Computed values

At the GGA-PBEsol level, RbCsTe in P4/nmm shows a K_0 of 12 GPa.